DFT results

## Co(0001) (clean) vs. a-HfO₂ (6.7 OH nm⁻²), initial uptake of tetrakis(dimethylamido)hafnium after the inhibitor bis(dimethylamino)dimethylsilane (100 Pa; a full layer wherever it stays), at 10 Pa precursor
transition-state theory on r2SCAN+rVV10 (no better than guessing on published processes) results
remark: this method missed its lab check on sticking probabilities; first steps on ideal surfaces, not a film's selectivity; one patch of a glass that a learned potential made; the limits are for a further step that takes 1 s or no time; this approach missed its lab check on selectivity; uptake on Co(0001) may be too high; uptake on HfO2 is rough
lower bound on the orders of magnitude by which uptake is faster on Co(0001) than on HfO₂ at 150 °C: 10.1
lower bound on the orders of magnitude by which uptake is faster on Co(0001) than on HfO₂ at 250 °C: 9.4
lower bound on the orders of magnitude by which uptake is faster on Co(0001) than on HfO₂ at 350 °C: 6.2
maximum log10 ratio of uptake rates, Co(0001) over HfO₂, at 150 °C (upper bound): 15.3
maximum log10 ratio of uptake rates, Co(0001) over HfO₂, at 250 °C (upper bound): 13.7
maximum log10 ratio of uptake rates, Co(0001) over HfO₂, at 350 °C (upper bound): 14.1

## the third transition state in the aqueous cleavage of the Ge-Si bond of Ge(SiH3)(OH)2-SiH3 (a cluster model of SiGe) by F⁻, 4 further explicit waters, etchant at 1 mol/L, associative path; at this point: 2 H transfers
ωB97M-V/SMD//B3LYP-D4 results
IAO partial charge of the central Ge: 1.36 e
IAO charge on the leaving Si: 0.02 e

## N_O defect in amorphous In₂O₃, averaged across sites
DD-PBE0 results
remark: a learned potential made the glass; not checked against measurements, and a related check on crystals missed; a single hole may be bound too weakly
effective electron–electron correlation energy U: -0.14 eV

## InGaZnO₄ (IGZO) (P2/m, monoclinic), Sc dopant on a Ga site, ordered-cation model, ground-state structure for each q
HSE06 results
remark: not checked against measurements
minimum principal component of the elastic dipole tensor for q = 0 (positive = expansive): 5.2 eV
intermediate eigenvalue of the elastic dipole tensor in charge state 0 (positive for lattice expansion): 7.0 eV
largest principal value of the elastic dipole tensor in charge state 0 (positive for lattice expansion): 7.1 eV

## β-phase Si₃N₄ (0001) surface with areal densities of 6.0 NH₂/nm² and 6.0 NH/nm², loss peak (mostly the twist of NH2 bonded to two Si) in the infrared difference spectrum (after less before, reacting groups only, field normal to the surface, 20 cm-1 line width) of the step N-MoCl4* + NH3 → N-MoCl3(NH2)* + HCl (earlier: MoCl5 binds at N-H and loses Cl as HCl; one surface proton had also moved), supercell cross-section 1.5 nm²
r2SCAN+rVV10 results
remark: such values missed their lab check in r2SCAN+rVV10; the product may have lower forms
harmonic frequency ω: 1137 cm^-1

## gaseous InMe3(NMe3)⁺, doublet, cation of: trimethyl(trimethylamine)indium
ωB97X-D3(BJ) results
ZPVE: 6.236 eV

## freestanding HfO₂ membrane with (011) faces and 8 cation layers, derived from the polar oIII polymorph (Pca2_1), polar axis ∥ c, 3 O_ads (peroxide)/37 Å² on each face
r2SCAN+rVV10 results
remark: not checked against measurements; the k-mesh can miss a band edge
electron affinity E_vac − EC (bulk EC, surface with positive bound polarization charge): 2.84 eV
bulk-referenced electron affinity (negative polarization face): 4.08 eV

## lone rhodium atom on a free-standing one-layer 1T-TiS₂ membrane with two S vacancies, one in each face and as near each other as possible
r2SCAN+rVV10 results
remark: not checked against measurements; the empty opening is metastable; assumes that the spin changes freely
permeation barrier across the sheet, referenced to the lowest-energy site: 0.72 eV

## 3C-silicon carbide (F4̄3m, cubic), vacancy-H pair (V_{C}–Hᵢ), ground-state configuration in each charge state
DD-r2SCAN results
remark: not checked against measurements
defect relaxation volume for q = 0: 1.4 Å^3
lowest (most negative or least positive) strain derivative of the formation energy among defect orientations, (001) biaxial tension, q = 0: -100 meV/%
upper bound over defect orientations of the formation energy change per unit tensile biaxial strain in the (001) plane, defect charge 0: 116 meV/%
lowest slope of formation energy vs. tensile strain among defect orientations, uniaxial stress along [110], charge 0: -53 meV/%
strain derivative of the defect formation energy for uniaxial stress along [110] (tensile strain positive), charge state 0, maximum over defect orientations: 153 meV/%

## dissociative attachment of a free electron to GeHF₂ (gas phase, products GeF₂⁻ and H)
ωB97M-V//ωB97X-D3(BJ) results
remark: not checked against measurements
Eth (thermochemical, 0 K): 0.22 eV

## amorphous 1:3:2 indium-gallium-zinc oxide, O atom (bonded to 2 Ga and 1 Zn at 1.84 to 1.97 Å), non-defective cell, melt-quench realization 2
r2SCAN results
remark: such values missed their lab check; a learned potential made the glass
¹⁷O quadrupole coupling constant (C_Q): 5.73 MHz
EFG tensor asymmetry: 0.36

## 2H-molybdenum diselenide, La dopant on a Mo site
r2SCAN+rVV10 with HSE06 band edges results
remark: the carriers may be the host's own; not converged with the cell's size; such peaks were too low in GaN; this method missed its lab check on levels
luminescence peak if a centre of charge 0 captures an electron radiatively: 0.92 eV

## heavily Ti-doped ZnO (P6₃mc) at a doping level of 8.8×10²⁰ cm⁻³ (2.08% of Zn replaced), periodic charge-neutral doping, pristine r2SCAN lattice constants, SOC not included
r2SCAN results
remark: not checked against measurements; the Fermi level is uncertain
EF relative to the CB edge: 1.422 eV

## amorphous 1:1:2 indium-gallium-zinc oxide, Ga atom (neighbours O at 1.81, 1.85, 1.88 and 1.94 Å; nearest metal Zn at 2.82 Å; 2.52 Å from the defect) at interstitial H (charge 0; as H on metal; nearest metals Zn at 1.8 Å, Zn at 1.8 Å, Ga at 2.5 Å, Zn at 2.9 Å and Zn at 3.0 Å)
LAK on r2SCAN geometries results
remark: a learned potential made the glass; the structure isn't a minimum in HSE06; the isotropic part lacks core polarization; this form is never the stable one in HSE06
A_iso(⁶⁹Ga): -45.2 MHz
⁶⁹Ga principal hyperfine coupling (smallest in magnitude): -43.4 MHz
intermediate-magnitude principal value of the ⁶⁹Ga hyperfine tensor: -44.5 MHz
⁶⁹Ga hyperfine tensor eigenvalue of greatest magnitude: -47.6 MHz

## bare α-Al2O3(0001), O atom (bonded to C and Ti) of intact adsorbed Ti(OiPr)4, coverage 0.73 per nm²
HSE06 ΔSCF on r2SCAN+rVV10 geometries results
remark: its lab check passed, but had no case like this
BE(O 1s) relative to E_vac of the surface prior to adsorption (single-line experimental calibration): 536.23 eV
O 1s binding energy shift relative to the substrate peak: 0.99 eV

## polar orthorhombic (Pca21) HfO₂ with Sc on 6.25% of the cation sites and compensating vacancies on 1.56% of the O sites, (111) film, +1% biaxial strain, Hf₃₀Sc₂O₆₃ SQS cell, single domain, axis 1 = long axis, axis 3 ∥ P (fluorite reference)
PBEsol results
remark: not checked against measurements
C11: 349 GPa
C22: 378 GPa
C33: 382 GPa
C23: 123 GPa
C13: 103 GPa
C12: 133 GPa

## gaseous Cu(S2CNMe2)2, from the crystal with space group C2/c, 4 formula units per primitive cell
rev-vdW-DF2 results
μ: 0.00 D
lowest harmonic frequency: 8 cm^-1
mean Cu–S bond distance: 2.314 angstrom

## AlN(101̄0) slab with a single H adsorbed on every top-layer N and a single NH₂ on every top-layer Al, band of the bend of NH bonded to three Al (the 3rd highest in wavenumber of 4 such; one mode per cell) at the reacting site after the step N-H* + SiMe3(NMe2) → N-SiMe3* + HNMe2, supercell cross-section 0.9 nm²
r2SCAN+rVV10 results
remark: the product may have lower forms
harmonic frequency ω: 934 cm^-1
ω_harm (D in place of H): 734 cm^-1

## the reaction CNH* → CN* + H* on Si-terminated Mo3Si(110)
harmonic transition-state theory on optB88-vdW//rev-vdW-DF2 results
remark: the same calculation in rev-vdW-DF2 missed its lab check on barriers
decadic logarithm of the forward rate coefficient in s⁻¹ at 200 °C: 3.1
decadic logarithm of the forward rate coefficient in s⁻¹ at 300 °C: 4.6
decadic logarithm of the forward rate coefficient in s⁻¹ at 400 °C: 5.6
log10 of the reverse rate constant in s⁻¹ at 300 °C, per site at unit coverages: 9.6

## amorphous Ta₂O₅ surface bearing 4.7 OH groups per nm², tricarbonyl(trimethylenemethane)ruthenium adsorbed on a full inhibitor layer of (dimethylamino)trimethylsilane (bound by SiMe3(NMe2) + H* → SiC3H9* + C2H7N; 3.9 per nm²), A = 1.27 nm², P = 10 Pa
transition-state theory on HSE06-D3(BJ)//r2SCAN+rVV10 results
remark: not checked against measurements; one patch of a glass that a learned potential made; the slab has a lower form; with estimated vibrations
log₁₀ of the equilibrium fractional surface coverage of the undissociated molecule at 250 °C, reactions excluded: -9.0

## AlOF (amorphous), reaction AlCl2* + F* → Al vacancy + AlFCl2(g) at a top Al atom (originally bonded to 4 F and 2 O), 1.39 nm² cell of a rebuilt version of the surface
RPBE//r2SCAN+rVV10 results
remark: not checked against measurements; a state may be metastable; one site of one small amorphous model
energy change on desorption of the etch product: 2.42 eV

## amorphous 2:1:1 indium-gallium-zinc oxide, O atom (bonded to 1 In, 1 Ga and 2 Zn at 1.81 to 2.55 Å), non-defective cell, melt-quench realization 5
r2SCAN with semicore states results
remark: such values missed their lab check; a learned potential made the glass
¹⁷O quadrupole coupling constant (C_Q): -4.60 MHz

## the reaction (CH3)3CNH2* → (CH3)3CNH* + H* on N/Ti-terminated TiN(100)
RPBE//rev-vdW-DF2 results
remark: not checked against measurements
reaction energy with each species adsorbed separately: 0.65 eV

## amorphous In-Zn oxide (In:Zn = 1:1), O atom (bonded to 1 In and 3 Zn; 3.17 Å from the defect) at an O vacancy (charge 0; the missing O was bonded to 3 In and 1 Zn; nearest metals Zn at 1.9 Å, In at 2.1 Å, In at 2.2 Å, In at 2.7 Å and Zn at 3.3 Å)
r2SCAN results
remark: such values missed their lab check; a learned potential made the glass; the structure isn't a minimum in HSE06; it may ionize in a larger cell
¹⁷O quadrupole coupling constant (C_Q): -1.77 MHz
EFG tensor asymmetry: 0.50

## reaction AsH₂(SiH₃)(g) + e⁻ → AsH₂⁻(g) + SiH₃(g)
B2GP-PLYP-D3(BJ)//ωB97X-D3(BJ) results
remark: not checked against measurements
Eth (thermochemical, 0 K): 1.60 eV

## Mo(110), with half a layer of O in threefold hollows (2×1), C atom (bonded to 3 H and N; one of 3 alike) of intact adsorbed NMe3, coverage 0.89 per nm²
RPBE ΔSCF on r2SCAN+rVV10 geometries results
remark: not checked against measurements
core-level C 1s binding-energy shift (relative to C bonded to 3 H and N in gaseous NMe3, after adding the adsorbate-free surface's work function): -0.80 eV

## NH₃ adsorbate on a bare diamond(100) slab, symmetric (2×1) dimer reconstruction, coverage 0.99 × 10¹⁴ cm⁻², molecular state
rev-vdW-DF2//r2SCAN+rVV10 results
remark: the same calculation in r2SCAN+rVV10 missed its lab check
adsorption energy E_ads (negative = exothermic): -0.92 eV

## the reactant complex of the gas-phase ligand exchange MoOCl3 + SiH2I2 → MoOCl2I + SiH2ClI, doublet
ωB97X-D3(BJ) results
Si–Cl distance (bond formed in the reaction): 3.19 angstrom
Si-Cl Mayer bond order (bond formed by the reaction): 0.09

## Si-doped wurtzite AlN with Si on 18.8% of cation sites and charge-compensating vacancies on 6.25% of cation sites, zero pressure, one Al₃₆Si₉N₄₈ SQS
HSE06 results
ε11^S (static, ⊥ c): 7.90
static relative permittivity εr along c at constant strain: 9.76

## isolated neutral Nb–I diatomic system, lowest unrestricted SCF solution located
scalar-relativistic r2SCAN results
expectation value of S² at a separation of 1.4 Å: 2.01
expectation value of S² at a separation of 1.5 Å: 1.01
expectation value of S² at a separation of 1.6 Å: 1.01
expectation value of S² at a separation of 1.8 Å: 6.02
expectation value of S² at a separation of 2 Å: 6.02
expectation value of S² at a separation of 2.2 Å: 6.02

## RhAl(110) slab with one Pt atom substituted at the Rh site 0.2 Å below its Al/Rh-terminated surface
rev-vdW-DF2 results
Pt z-coordinate relative to the top atoms of the clean slab (positive towards vacuum): -0.14 angstrom
off-center displacement of Pt: 0.05 angstrom
minimum Pt–Al interatomic distance: 2.54 angstrom
minimum Pt–Rh interatomic distance: 2.97 angstrom
Bader charge on Pt: -2.12 e
max. host atom displacement: 0.04 angstrom

## gas-phase insertion Co(tmeda)Cl2 + SiH2 → Co(SiH2Cl)(tmeda)Cl, tmeda: tetramethylethylenediamine
ωB97M-V//ωB97X-D3(BJ) results
remark: this method missed its lab check on transition metals' reaction enthalpies
heat of reaction ΔH at 298 K: -184.0 kJ/mol
reaction Gibbs energy ΔrG at 100 °C and 1 bar: -124.7 kJ/mol
reaction Gibbs energy ΔrG at 200 °C and 1 bar: -108.3 kJ/mol
reaction Gibbs energy ΔrG at 300 °C and 1 bar: -91.8 kJ/mol
reaction Gibbs energy ΔrG at 400 °C and 1 bar: -75.4 kJ/mol